Relaxed structures from a DFT study of the etch step (*N)3Si(NH2) + HCl(g) → (*N)3SiCl + NH3(g) (HCl replacing NH2) on amorphous Si3N4 with 4.3 NH2 and 4.3 NH per nm²

They can include metastable forms, forms that only their symmetry keeps from distorting, and reference structures, such as a clean host or a free molecule. Many lattices were held, and may come from another functional. Learned potentials proposed many of the starting structures, and made any amorphous part.

A slab (1 Cl, 29 H, 46 N and 31 Si atoms), relaxed in r2SCAN+rVV10 with the first 39 atoms held:
107
Lattice="10.7284 0 0 0.5929 10.8538 0 0 0 25" pbc="T T F"
H 2.188 4.547 6
H 5.754 2.33 6.18
H 10.494 4.261 6.169
H 3.997 7.335 6.398
H 6.981 8.052 6.418
H 3.483 2.948 6.589
H 6.258 10.457 6.727
H 5.228 4.859 6.786
Si 1.007 4.577 6.898
H 1.956 8.568 7.009
H 10.335 1.802 7.179
N 3.734 6.919 7.282
Si 5.192 1.868 7.478
N 3.711 2.662 7.536
N 8.811 6.255 7.483
H 2.967 10.382 7.474
N 5.474 0.144 7.553
H 8.732 0.884 7.606
H 11.187 8.916 7.608
N 0.959 6.191 7.706
Si 7.428 7.49 7.714
N 8.138 0.096 7.828
Si 4.791 5.75 7.882
Si 2.231 7.385 7.867
N 10.335 8.554 8.019
N 1.193 3.546 8.275
Si 10.277 6.88 8.401
N 3.258 10.443 8.433
Si 10.619 2.415 8.501
N 6.178 6.616 8.522
Si 6.697 0.455 8.707
N 6.376 2.136 8.839
Si 2.889 3.427 8.774
Si 9.291 9.658 8.783
Si 8.696 4.95 8.914
N 7.897 8.588 8.904
N 9.094 3.269 8.985
N 3.942 4.813 9.137
N 2.371 7.853 9.543
Si 2.261 0.793 9.618
N 0.539 1.145 9.57
Si 3.488 9.262 9.633
Si 7.492 3.034 9.842
N 9.806 5.963 9.789
N 7.276 4.746 9.893
N 3.083 2.262 9.995
N 4.979 8.633 10.004
Si 6.637 8.916 10.044
Si 6.423 6.208 10.217
N 7.101 10.531 10.339
N 9.641 10.521 10.316
Si 3.935 5.096 10.819
N 3.415 10.559 10.811
Si 10.518 0.268 10.903
Si 1.96 7.086 11.099
N 7.037 7.59 11.106
N 5.002 6.297 11.22
N 2.3 5.352 11.262
N 7.779 2.472 11.466
Si 10.016 5.764 11.453
Si 8.417 10.327 11.512
Si 3.679 2.451 11.61
N 4.647 3.806 11.629
Si 4.695 7.944 11.628
N 0.955 9.682 11.616
N 10.512 4.12 11.831
N 0.385 7.048 11.781
N 3.022 8.003 12.136
N 4.737 1.261 12.228
N 10.479 1.367 12.275
Si 9.399 2.765 12.296
Si 1.446 4.216 12.252
Si 4.372 10.704 12.265
Si 10.628 8.579 12.436
N 8.955 8.854 12.373
N 8.73 6.034 12.536
Si 6.442 1.774 12.563
N 2.229 2.711 12.554
H 4.89 4.136 12.568
Si 7.895 7.51 12.573
N 5.246 9.278 12.597
Si 2.138 9.374 12.845
N 7.372 0.379 12.885
Si 1.268 1.414 13.219
H 8.561 5.302 13.224
N 2.927 10.849 13.314
H 5.762 9.112 13.46
H 7.911 10.705 13.744
N 6.227 2.765 13.936
N 8.984 3.243 13.901
N 1.529 4.994 13.93
H 1.029 5.884 13.947
N 0.855 8.821 13.883
H 6.666 3.672 14.009
N 6.993 7.643 14.032
H 2.558 5.187 14.194
H 6.258 6.957 14.227
H 5.293 2.845 14.318
H 8.284 2.696 14.392
H 9.812 3.293 14.487
H 1.143 4.359 14.634
Cl 4.422 5.443 14.617
H 0.958 8.206 14.678
N 0.826 1.953 14.811
H 7.545 7.776 14.87
H 0.077 1.412 15.232
H 1.617 1.92 15.448

A slab (1 Cl, 29 H, 46 N and 31 Si atoms), relaxed in r2SCAN+rVV10 with the first 39 atoms held:
107
Lattice="10.7284 0 0 0.5929 10.8538 0 0 0 25" pbc="T T F"
H 2.188 4.547 6
H 5.754 2.33 6.18
H 10.494 4.261 6.169
H 3.997 7.335 6.398
H 6.981 8.052 6.418
H 3.483 2.948 6.589
H 6.258 10.457 6.727
H 5.228 4.859 6.786
Si 1.007 4.577 6.898
H 1.956 8.568 7.009
H 10.335 1.802 7.179
N 3.734 6.919 7.282
Si 5.192 1.868 7.478
N 3.711 2.662 7.536
N 8.811 6.255 7.483
H 2.967 10.382 7.474
N 5.474 0.144 7.553
H 8.732 0.884 7.606
H 11.187 8.916 7.608
N 0.959 6.191 7.706
Si 7.428 7.49 7.714
N 8.138 0.096 7.828
Si 4.791 5.75 7.882
Si 2.231 7.385 7.867
N 10.335 8.554 8.019
N 1.193 3.546 8.275
Si 10.277 6.88 8.401
N 3.258 10.443 8.433
Si 10.619 2.415 8.501
N 6.178 6.616 8.522
Si 6.697 0.455 8.707
N 6.376 2.136 8.839
Si 2.889 3.427 8.774
Si 9.291 9.658 8.783
Si 8.696 4.95 8.914
N 7.897 8.588 8.904
N 9.094 3.269 8.985
N 3.942 4.813 9.137
N 2.371 7.853 9.543
Si 2.271 0.796 9.613
N 0.549 1.141 9.554
Si 3.481 9.261 9.631
Si 7.494 3.038 9.831
N 9.802 5.951 9.787
N 7.269 4.743 9.883
N 3.089 2.26 9.992
N 4.976 8.627 9.99
Si 6.633 8.924 10.032
Si 6.42 6.204 10.218
N 7.101 10.537 10.338
N 9.645 10.546 10.305
Si 3.917 5.094 10.823
N 3.435 10.564 10.807
Si 10.538 0.261 10.884
Si 1.961 7.067 11.113
N 7.014 7.602 11.095
N 5.007 6.282 11.248
N 2.302 5.339 11.308
N 7.798 2.49 11.47
Si 10.008 5.765 11.458
Si 8.428 10.344 11.502
Si 3.659 2.451 11.615
N 4.656 3.787 11.584
Si 4.708 7.948 11.611
N 0.971 9.679 11.593
N 11.099 7.061 11.741
N 10.493 4.131 11.89
N 3.039 7.996 12.141
N 10.511 1.358 12.249
Si 9.451 2.746 12.234
N 4.74 1.272 12.252
N 8.96 8.877 12.338
Si 4.379 10.701 12.267
Si 1.436 4.274 12.435
Si 10.632 8.581 12.411
Si 6.445 1.781 12.536
H 5.069 4.043 12.473
N 8.67 6.023 12.488
Si 7.902 7.534 12.536
N 2.235 2.717 12.566
N 5.262 9.278 12.591
Si 2.134 9.359 12.84
N 7.385 0.401 12.889
Si 1.311 1.405 13.225
N 2.937 10.827 13.313
H 8.862 5.697 13.45
H 5.818 9.136 13.434
H 7.854 10.673 13.709
N 6.266 2.857 13.864
N 0.847 8.814 13.863
N 9.12 2.885 14.023
H 6.756 3.731 13.989
N 1.36 4.876 14.031
N 7.039 7.699 14.03
H 6.282 7.03 14.151
H 8.299 2.363 14.333
H 5.435 2.802 14.434
H 9.058 3.848 14.45
H 0.514 5.279 14.433
H 9.978 2.447 14.488
H 2.185 5.259 14.471
H 0.914 8.125 14.6
N 0.804 1.831 14.829
H 7.672 7.518 14.813
H 1.261 2.656 15.206
H 0.808 1.075 15.503
Cl 9.174 5.55 15.558
